Relaxed structures from a DFT study of Ti(N(CH3)2)2Cl2 adsorbed on Al-terminated Al3Ti(110) precovered with 8.6 Cl per nm²

They can include metastable forms and reference structures, such as a clean host or a free molecule. Learned potentials proposed many of the starting structures, and made any amorphous part.

A slab (Al66C4Cl14H12N2Ti19), relaxed in rev-vdW-DF2 with the first 48 atoms held:
117
Lattice="10.842 0 0 -2.7105 12.9145 0 0 0 30" pbc="T T F"
Al 1.355 2.152 6
Al 4.066 2.152 6
Al 6.776 2.152 6
Al 9.487 2.152 6
Al -1.355 6.457 6
Al 1.355 6.457 6
Al 4.066 6.457 6
Al 6.776 6.457 6
Al -1.355 10.762 6
Al 1.355 10.762 6
Al 4.066 10.762 6
Al 6.776 10.762 6
Al 0 0 7.355
Ti 2.711 0 7.355
Al 5.421 0 7.355
Ti 8.132 0 7.355
Ti 0 4.305 7.355
Al 2.71 4.305 7.355
Ti 5.421 4.305 7.355
Al 8.132 4.305 7.355
Al 0 8.61 7.355
Ti 2.711 8.61 7.355
Al 5.421 8.61 7.355
Ti 8.131 8.61 7.355
Al 1.355 2.152 8.71
Al 4.066 2.152 8.71
Al 6.776 2.152 8.71
Al 9.487 2.152 8.71
Al -1.355 6.457 8.71
Al 1.355 6.457 8.71
Al 4.066 6.457 8.71
Al 6.776 6.457 8.71
Al -1.355 10.762 8.71
Al 1.355 10.762 8.71
Al 4.066 10.762 8.71
Al 6.776 10.762 8.71
Ti 0 0 10.066
Al 2.711 0 10.066
Ti 5.421 0 10.066
Al 8.132 0 10.066
Al 0 4.305 10.066
Ti 2.71 4.305 10.066
Al 5.421 4.305 10.066
Ti 8.132 4.305 10.066
Ti 0 8.61 10.066
Al 2.711 8.61 10.066
Ti 5.421 8.61 10.066
Al 8.131 8.61 10.066
Al 4.057 2.155 11.398
Al 6.778 2.158 11.399
Al 4.051 6.426 11.374
Al -1.344 6.489 11.361
Al 1.366 6.458 11.376
Al 6.781 6.459 11.441
Al 6.788 10.741 11.416
Al -1.384 10.751 11.361
Al 1.363 2.166 11.498
Al 9.474 2.168 11.505
Al 1.326 10.742 11.477
Al 4.093 10.734 11.498
Ti 5.407 4.279 12.727
Ti 0.003 4.354 12.713
Ti 2.722 0.009 12.79
Ti 8.13 0.008 12.771
Al 2.714 4.353 12.839
Al 0.011 8.447 12.802
Ti 2.709 8.596 12.781
Ti 8.149 8.601 12.793
Al 2.705 12.909 12.819
Al 8.134 12.855 12.807
Al 8.105 4.326 12.874
Al 5.438 8.486 12.875
Al -0.989 10.732 13.9
Al 4.025 2.233 14.092
Al 6.767 2.225 14.091
Al 4.123 6.389 14.058
Al 9.432 6.391 14.058
Al 6.497 10.721 14.063
Al 1.33 6.395 14.203
Al 6.761 6.339 14.276
Al 9.238 1.136 14.845
Cl 0.018 3.053 14.82
Cl 2.605 9.92 14.822
Al 1.572 1.12 14.866
Al 4.279 12 14.915
Al 1.11 12.012 15.053
Cl 8.32 9.694 15.264
Cl 2.949 6.336 16.019
Cl -0.351 6.701 16.049
Cl 7.882 2.487 16.187
Cl 5.468 10.561 16.239
Cl 2.97 2.384 16.265
Cl -0.037 0.359 16.421
Cl 6.749 6.464 16.453
Cl 2.861 12.789 16.505
Cl 0.069 11.137 16.783
H 8.155 8.599 17.973
H 5.753 8.731 18.545
H -1.536 9.692 18.79
H 2.086 0.662 18.897
C 8.403 9.085 18.934
Cl 8.433 0.003 19.097
H 0.442 1.316 19.171
N 7.3 9.907 19.392
C 6.047 9.171 19.515
C 1.268 0.762 19.636
H 8.627 8.277 19.658
H 5.232 9.836 19.845
H -0.016 11.386 20.107
N -1.891 12.372 20.084
Ti 7.239 11.621 20.158
H 6.139 8.356 20.257
H 1.653 1.354 20.487
C -0.862 11.612 20.782
H -1.263 10.657 21.158
H -0.479 12.177 21.651
Cl 6.699 11.303 22.317
